Calculated properties

crystal, space group, system, functional, remark, result
Sr2TiSnO6, R-3m, 2 + 2 superlattice, GGA-PBE, -, volume per atom 13 Å³ per atom
ordered PtGe0.5Si0.5, Pmn2_1, -, GGA-PBEsol, doubtful: it includes the strain energy of another functional's geometry, formation enthalpy -0.6 eV atom⁻¹
Al4P2AsSb, I-4, -, r²SCAN, doubtful: it includes the strain energy of another functional's geometry, formation enthalpy -0.6 eV atom⁻¹
intermetallic CoIr, P-3m1, 3:3 superlattice, SevenNet-l3i5 (machine-learned potential), -, volume per atom 13 Å³ per atom
Sb2SSeI2, Pmn2_1, -, PET-MAD-S 1.6+D3(BJ) (machine-learned potential), -, arithmetic mean of the Voigt and Reuss shear moduli 11.04 GPa; isotropic Young's modulus in the Voigt–Reuss–Hill (VRH) scheme 28.04 GPa; ν_VRH 0.270
scandium indium gallium oxide (ScInGa2O6), P-3m1, 1:1 superlattice, GGA-PBE, -, directionally averaged hole effective mass (harmonic mean) 2.034 m_e
ordered Si0.5Ge0.5C3, P-4m2, 1:1 superlattice, GFN1-xTB (tight binding), -, me* 0.78 m_e
BaSrTaSnO6, P4mm, 1:1 superlattice, MACE-MPA-0 (machine-learned potential), -, formation enthalpy -2.7 eV atom⁻¹